{"formula": "Zr6Rh5Pd", "sg": "Immm, #71", "xc": "r2SCAN meta-GGA", "spectral extent of optical hyperbolicity [eV]": 0.00, "mean imaginary dielectric constant ε₂ due to interband transitions at wavelengths of 800 to 2500 nm": 33}
{"formula": "La4CNCl2", "sg": "P2/m", "xc": "r2SCAN meta-GGA", "spectral extent of optical hyperbolicity [eV]": 0.31, "mean imaginary dielectric constant ε₂ due to interband transitions at wavelengths of 800 to 2500 nm": 17}